Simulation summary

Within PBEsol, Sn_Ti at the prismatic ⟨a⟩ edge dislocation in hexagonal Ti [P6_3/mmc, hexagonal] (b = 1/3⟨11-20⟩, line direction [0001], slip plane (1-100), one defect per 9.2 Å of dislocation line) is found to have a distance between Sn and its closest neighboring atom at the core of 2.76 Å, a Löwdin atomic charge of Sn at the dislocation core of -0.77 e, a distance r from the core center, most stable site of 5.2 Å and a Voronoi excess volume of its most favourable core site before segregation of 4.0 %.